Calculations on tetragonal Y2RuAl (P4/mmm, #123) with GGA-PBEsol yield a wavenumber of the lowest-lying optical phonon at the Brillouin zone centre (negative if imaginary) of 108.5 cm-1, a phonon contribution to the basal-plane electrical resistivity at 300 K of 19.61 μΩ cm, a phonon contribution to the c-axis resistivity at 300 K of 17.67 μΩ cm, an EPC constant λ of 0.331 and a conduction-electron mean free path at 300 K of 8.389 nm.
Calculations on trigonal HfPt3S8 (P-3m1, #164) (+3% (0001) biaxial strain, out-of-plane dimension fixed) with HSE06+D3(BJ) yield a wavenumber of the lowest-lying optical phonon at the Brillouin zone centre (negative if imaginary) of 23.54 cm-1.
With MACE-MPA-0 (machine-learned potential), we obtain for orthorhombic NbTaW2Si2 (Fmm2, #42) a wavenumber of the lowest-lying optical phonon at the Brillouin zone centre (negative if imaginary) of 78.77 cm-1.
With GGA-PBEsol, we obtain for tetragonal LuPt3B (P4mm, #99) a wavenumber of the lowest-lying optical phonon at the Brillouin zone centre (negative if imaginary) of 65.33 cm-1.
With GGA-PBEsol, we obtain for orthorhombic Mg5TiGa2 (C222, #21) a wavenumber of the lowest-lying optical phonon at the Brillouin zone centre (negative if imaginary) of 69.69 cm-1.
Calculations on tetragonal Sc2PtPd (P4/mmm, #123) with HSE12s yield a wavenumber of the lowest-lying optical phonon at the Brillouin zone centre (negative if imaginary) of 82.90 cm-1.
Calculations on Sc2AlIn (Fm-3m) with GGA-PBEsol yield a wavenumber of the lowest-lying optical phonon at the Brillouin zone centre (negative if imaginary) of 173.1 cm-1.
With SevenNet-l3i5+D3(BJ) (machine-learned potential), we obtain for C2BrNO (P-1) (at 4.5 GPa) a wavenumber of the lowest-lying optical phonon at the Brillouin zone centre (negative if imaginary) of 46.55 cm-1.